Calculated properties

Ag₃BiO₃ (silver bismuth oxide) in I4₁ by r²SCAN -> energy offset between the first and second valence bands 0.00 eV
Ba₆Ge₂O in P2₁/c by r²SCAN -> energy offset between the first and second valence bands 0.00 eV
CsSbCl₄ in C2/m by r2SCAN+rVV10 -> energy offset between the first and second valence bands 0.05 eV
C11H8IN3O in P-1 by r2SCAN+rVV10 -> energy offset between the first and second valence bands 0.25 eV
InAs3O9 in Cc by r²SCAN -> energy offset between the first and second valence bands 0.04 eV
SnBa₃Ge₂O₈ in P3̄m1 by r²SCAN -> energy offset between the first and second valence bands 1.95 eV
Tl₃PbBr₅ (thallium lead bromide) in P4₁ by r2SCAN+rVV10 -> energy offset between the first and second valence bands 0.02 eV
LuGaO₃ (lutetium gallium oxide) in P6₃/mmc by r²SCAN -> energy offset between the first and second valence bands 0.42 eV
KPO₂F₂ in Pnma by r²SCAN -> energy offset between the first and second valence bands 0.00 eV
NaCd₂Zn₂P₃ (sodium cadmium zinc phosphide) in R3̄m by r²SCAN -> energy offset between the first and second valence bands 0.00 eV
RbSbO(OH)4 in P-1 by r²SCAN -> energy offset between the first and second valence bands 0.00 eV
Cs₂ZnO₂ (cesium zinc oxide) in P2₁/c by r²SCAN -> energy offset between the first and second valence bands 0.00 eV